Calculated properties

HSE06 hybrid DFT gives Na4(O2)3 [Cc, No. 9] a computed least direct gap of 1.81 eV, a density of 2.44 g/cm³ and an energy above competing phases of 36 meV/atom.
r2SCAN+rVV10 gives HfZr2N4 [Pnma, No. 62] an energy of formation of -1.87 eV/atom.